formula  symmetry  system  theory  remark  energy difference ΔE with respect to the P2/m arrangement having 44% dissimilar-atom pairs [meV/atom]
ZrVMo2N4  P2/m  P2/m-type order, 22% pairs of dissimilar atoms  HSE06  doubtful: it includes the strain energy of another functional's geometry  8.445